Computed values

[r2SCAN+D3(BJ)-ATM] Li3SbS4 in I-42m, tetragonal: volume = 21.3 A^3/atom
[r2SCAN] TaHf3C4 in P4/mmm, tetragonal: electronic density of states near the Fermi level (within about 0.2 eV) = 0.176 states/eV per atom
[PBEsol] Al2Au2SeS3 in Cm, monoclinic: G_VRH = 11.70 GPa, Hill-averaged Young's modulus = 31.36 GPa, Poisson's ratio (Voigt–Reuss–Hill average) = 0.340, longitudinal sound speed in the polycrystalline material = 2.941 km/s, shear sound speed (polycrystalline) = 1.447 km/s
[PBEsol] ZnTiLaGe2 in I-4m2, tetragonal: E_form = -0.63 eV/atom
[PBEsol] SrAgIn2Ge in I4mm: min. optical phonon freq. at Γ (imag. as negative) = 65.83 1/cm, phonon-limited basal-plane resistivity at 300 K = 11.89 μΩ·cm, phonon resistivity ρph parallel to c at T = 300 K = 58.38 μΩ·cm, EPC constant λ = 0.269, electron mean free path at 300 K = 15.94 nm
[HSE06] ZrCrCN in R3m, rhombohedral (remark: not the ground state): magnetic moment = 0.73 μ_B/atom
[r2SCAN+D3(BJ)] RbP3 in I4/mcm: highest zone-center phonon frequency of the computed cell = 824.3 1/cm
[optB88-vdW] Pt2TiCaGe in I-4m2, tetragonal: volume = 19.5 A^3/atom